We ran DFT-PBE on MgZnO2 in R-3m (remark: doubtful: it includes the strain energy of another functional's geometry) and found that its total energy with respect to the C2/m-ordered phase is 3.016 meV/atom.